Computed values

formula, symmetry, case, experimental value, functional, remark, result
In6Cu3TlSiTe13, "P1, no. 1", -, -, r2SCAN+rVV10, -, theoretical band gap 0.7 eV
TeOBr2, "Imm2, no. 44", -, -, the Bethe-Salpeter equation (on r2SCAN's bands), -, binding energy of the lowest singlet exciton by the Bethe-Salpeter equation 0.319 eV; height of the lowest singlet exciton above the lowest triplet 354.2 meV; best-polarised oscillator strength of the first bright exciton 0.6 per nm³; total oscillator strength of the first bright exciton 0.18 per nm³; separation of the lowest singlet from the first that isn't dark 0.000 meV; height of the first bright exciton above the lowest singlet 0.000 meV
TiSc2N3, "I4/mmm, no. 139", -, -, r2SCAN meta-GGA, -, phonon-limited resistivity at 300 K along the best direction 14.80 μΩ cm
CsCaInS3, Cmcm, -, -, "r2SCAN with the gap of HSE06, with independent particles", -, film's extinction coefficient k at 193 nm 1.38; film's refractive index n at 193 nm 2.45
GaCr4, "R-3m, no. 166", -, -, r2SCAN meta-GGA, -, largest atomic moment 2.50 μB; magnetisation 0.00 T; lead of parallel spins over the best other order -289 meV per magnetic atom
Zn2CdBeP4, "P21, no. 4", -, -, HSE06 with spin-orbit coupling, -, excess of the least direct gap over the band gap by HSE06 with spin-orbit coupling 0.48 eV; narrowing of HSE06's band gap by spin-orbit coupling 0.02 eV
AlSbTe, "Pnma, no. 62", -, -, r2SCAN+rVV10, -, density 4.78 g/cm³; energy above competing phases 29 meV/atom; cohesive energy 3.33 eV/atom
CuAsTe2, Pnma, "temperature: 600, bands: hse06, carriers: holes, doping: 19", -, strained cells' stresses (r2SCAN+rVV10), -, "longitudinal modulus, as AMSET was given it 63 GPa"
FeNiPt, P3112, (0001) surface, -, r2SCAN meta-GGA, -, surface energy 1.9 J/m2
BeHg3S4, "I-42m, no. 121", -, -, an optimally tuned hybrid with spin-orbit coupling, -, theoretical band gap 1.5 eV
PtAu2Al6, Immm, "wavelength: 633, thickness: 10", -, "PBEsol, from the optical spectrum", -, plasma energy of the free electrons 7.50 eV
Os6CaSi4, "P-6m2, no. 187", -, -, r2SCAN meta-GGA, -, volume 14 Å³/atom
Nb3Ag4Sr2O10 (110) surface, "Cmmm, no. 65", -, -, r2SCAN+rVV10, -, surface energy 1.1 J/m2
SnGaInCdP4 (011) surface, "P222, no. 16", -, -, r2SCAN+rVV10, may be polar, surface energy 0.9 J/m2
MnP-type NiSi, Pnma, -, NiSi (Pnma): Young's modulus 132 GPa (average for polycrystalline thin film), DFT (PBEsol), -, shear modulus 89 GPa; Young's modulus 229 GPa
AlZn2AgTe4 (102) surface, "I-42m, no. 121", -, -, r2SCAN+rVV10, -, surface energy 0.5 J/m2
Mg3Y3N5 (0001) surface, "P63/mmc, no. 194", -, -, r2SCAN meta-GGA, -, surface energy 2.0 J/m2
zinc-blende HgSe (110) surface, "F-43m, no. 216", -, -, r2SCAN+rVV10, -, surface energy 0.3 J/m2
Os3Sc3Ge2B (30-31) surface, "P-6, no. 174", -, -, r2SCAN meta-GGA, -, surface energy 2.0 J/m2
Re2NbB, "Cmcm, no. 63", -, -, "r2SCAN, with independent particles", -, film's extinction coefficient k at 365 nm 3.51; film's refractive index n at 365 nm 3.82
SnCuLi2 (221) surface, "F-43m, no. 216", -, -, r2SCAN meta-GGA, -, surface energy 0.8 J/m2
Cu3Ca2O4Cl2, "I4/mmm, no. 139", -, -, r2SCAN+U, -, bulk modulus 73 GPa
Al3Zn, "Pm-3m, no. 221", spin-orbit: if heavy, -, anisotropic Eliashberg theory in r2SCAN, -, "superconducting temperature by anisotropic Eliashberg theory in r2SCAN, with any correction for spin-orbit coupling 1.3 K"
YZrTiN3, P3m1, -, -, DFT (PBEsol), -, bulk modulus 237 GPa
InAl3Bi4, I-42m, -, -, "r2SCAN, with independent particles", -, film's extinction coefficient k at 365 nm 2.80; film's refractive index n at 365 nm 4.03
Mo3Sb4AsTe2, "I4/mmm, no. 139", -, -, r2SCAN+rVV10, -, shear modulus 86 GPa; Young's modulus 210 GPa
ZnHgGeTe4, "I-4, no. 82", -, -, r2SCAN+rVV10, -, density 6.27 g/cm³; energy above competing phases 22 meV/atom; cohesive energy 2.56 eV/atom
UKS3, "I4/mcm, no. 140", -, -, r2SCAN meta-GGA, -, shear modulus 29 GPa; Young's modulus 73 GPa
Dy4MgAl3B16, Pmm2, (101) surface, -, r2SCAN meta-GGA, -, surface energy 2.3 J/m2
MnMgO3, "R-3, no. 148", "temperature: 300, grain: 20", -, Boltzmann equation in the hybrid HSE06, without scattering by spins, mean lattice thermal conductivity at 300 K by the Boltzmann equation in HSE06 20.85 W/(m K); lattice thermal conductivity in its worst direction at 300 K by the Boltzmann equation in HSE06 16.63 W/(m K); ratio of the best direction's lattice thermal conductivity to the worst's at 300 K by the Boltzmann equation in HSE06 1.38; mean lattice thermal conductivity in HSE06 at 300 K in grains of 20 nm 7.1 W/(m K)
GeAs2Se3, "P41212, no. 92", -, -, r2SCAN+rVV10, -, density 4.52 g/cm³; energy above competing phases 58 meV/atom; cohesive energy 3.18 eV/atom
ordered Sn0.5Ge0.5Se0.125S0.875 (001) surface, "P21, no. 4", -, -, r2SCAN+rVV10, -, surface energy 0.3 J/m2